DFT results

* OH-terminated α-cristobalite SiO2(101) with 4.9 single Si-OH groups per nm², band of the antisymmetric C-H stretch of CH3 bonded to Si (6 modes per cell) at the reacting site before the step O-SiMe3* + SiH(NMe2)3 → O-SiH(NMe2)2* + SiMe3(NMe2) (earlier: SiMe3(NMe2) binds at O-H and loses NMe2 as HNMe2), 1.6 nm² cell: DFT (PBEsol) mean length of the stretching bonds 1.104 Å